DFT results

With r2SCAN, we obtain for Zr diffusion along the coincidence interface of Ir(111) with Ti-terminated TiN(111) (matched at 16:13 surface cells, rotated by 13.9°, TiN strained by 0.8% and 0.8%) (remark: this method missed its lab check; an idealized interface) an energy of the substitutional Zr above the most stable state of Zr there of 0.00 eV.